Within r2SCAN ΔSCF on r2SCAN+rVV10 geometries, a surface Co atom (bonded to 9 Co, and to Cl and Mo of the adsorbate; 0.1 Å above the adsorbate-free surface's top heavy atom) beside the adsorbed product of the step MoCl4* → MoCl3* + Cl* (earlier: MoCl5 dissociates at its bond to Cl) on bare Co(0001) slab (areal coverage of 1.19 per square nanometer) (remark: its lab check passed, but had no case like this; its calibration, in a metal, may not carry over; the product may have lower forms; about the mean of a spin-split line) is found to have a core-level Co 2p3/2 binding energy (from the Fermi level, calibrated to one measured line) of 778.28 eV.
Within PBEsol ΔSCF on r2SCAN+rVV10 geometries, a surface Ru atom (bonded to 9 Ru, and to Se of the adsorbate; level with the adsorbate-free surface's top heavy atom) beside reacted H2Se (split into Se (on Ru) and 2 × H (on Ru)) on bare Ru(0001) slab (areal coverage of 0.99 per square nanometer) (remark: its lab check passed, but had no case like this; other products may be lower) is found to have a core-level Ru 3d5/2 binding energy (from the Fermi level, calibrated to one measured line) of 279.73 eV and a core-level Ru 3d5/2 binding-energy shift (relative to the substrate's own line) of -0.27 eV.